Computed values

gas-phase reaction Ti2F8 → 2 TiF4
functional: optB88-vdW//PBE0-D3(BJ)
remark: not checked against measurements
298 K dissociation enthalpy: 22.1 kJ mol⁻¹

gas-phase reaction [Be(OEt)2]2 → 2 Be(OEt)2
functional: ωB97M(2)//PBE0-D3(BJ)
remark: not checked against measurements
heat of dissociation at 298 K: 237.7 kJ mol⁻¹

gas-phase reaction [AlH2Et]2 → 2 AlH2Et
functional: ωB97M(2)//PBE0-D3(BJ)
remark: not checked against measurements
heat of dissociation at 298 K: 143.9 kJ mol⁻¹

gas-phase reaction [Al(OEt)3]2 → 2 Al(OEt)3
functional: PBE0-D3(BJ)
remark: not checked against measurements
heat of dissociation at 298 K: 279.7 kJ mol⁻¹
ΔrS(298 K, 1 bar): 221 J/(mol K)

gas-phase reaction [Mg(iPr)2]2 → 2 Mg(iPr)2
functional: ωB97M-V//PBE0-D3(BJ)
remark: not checked against measurements
heat of dissociation at 298 K: 110.3 kJ mol⁻¹
Gibbs energy change on reaction at 298 K and 1 bar: 52 kJ mol⁻¹
Gibbs energy change on reaction at 500 K and 1 bar: 11 kJ mol⁻¹
Gibbs energy change on reaction at 700 K and 1 bar: -30 kJ mol⁻¹

gas-phase reaction [TaMe5]2 → 2 TaMe5
functional: PBE0-D3(BJ)
remark: not checked against measurements; the dimer is a loose pair
heat of dissociation at 298 K: 14.8 kJ mol⁻¹
ΔrS(298 K, 1 bar): 137 J/(mol K)

gas-phase reaction [Y(NHMe)3]2 → 2 Y(NHMe)3
functional: CCSD(T)//PBE0-D3(BJ)
remark: not checked against measurements
heat of dissociation at 298 K: 259.9 kJ mol⁻¹

gas-phase reaction [RuCp(CO)2]2 → 2 RuCp(CO)2
functional: CCSD(T)//PBE0-D3(BJ)
remark: not checked against measurements
heat of dissociation at 298 K: 231.9 kJ mol⁻¹

gas-phase reaction [ZnMeI]2 → 2 ZnMeI
functional: ωB97M-V//PBE0-D3(BJ)
remark: not checked against measurements
heat of dissociation at 298 K: 51.5 kJ mol⁻¹
Gibbs energy change on reaction at 298 K and 1 bar: 17 kJ mol⁻¹
Gibbs energy change on reaction at 500 K and 1 bar: -11 kJ mol⁻¹
Gibbs energy change on reaction at 700 K and 1 bar: -39 kJ mol⁻¹

the gas-phase reaction [MgBr2]2 → 2 MgBr2
functional: ωB97M(2)//PBE0-D3(BJ)
remark: not checked against measurements
heat of dissociation at 298 K: 156.7 kJ mol⁻¹

the gas-phase reaction [InCl2(NEtMe)]2 → 2 InCl2(NEtMe)
functional: CCSD(T)//PBE0-D3(BJ)
remark: not checked against measurements
heat of dissociation at 298 K: 260.0 kJ mol⁻¹

gas-phase reaction [InH2F]2 → 2 InH2F
functional: ωB97M-V//PBE0-D3(BJ)
remark: not checked against measurements
heat of dissociation at 298 K: 193.6 kJ mol⁻¹
Gibbs energy change on reaction at 298 K and 1 bar: 143 kJ mol⁻¹
Gibbs energy change on reaction at 500 K and 1 bar: 108 kJ mol⁻¹
Gibbs energy change on reaction at 700 K and 1 bar: 75 kJ mol⁻¹

the gas-phase reaction B2H6 → 2 BH3
functional: rev-vdW-DF2//PBE0-D3(BJ)
remark: not checked against measurements
298 K dissociation enthalpy: 177.2 kJ mol⁻¹

the gas-phase reaction Ru2Cl8 → 2 RuCl4
functional: rev-vdW-DF2//PBE0-D3(BJ)
remark: not checked against measurements; a ground state's spin is unsure
298 K dissociation enthalpy: 78.7 kJ mol⁻¹

gas-phase reaction [InH2I]2 → 2 InH2I
functional: PBE0-D3(BJ)
remark: not checked against measurements
heat of dissociation at 298 K: 111.8 kJ mol⁻¹
ΔrS(298 K, 1 bar): 163 J/(mol K)

gas-phase reaction [Ga(OtBu)3]2 → 2 Ga(OtBu)3
functional: ωB97M(2)//PBE0-D3(BJ)
remark: not checked against measurements
heat of dissociation at 298 K: 196.2 kJ mol⁻¹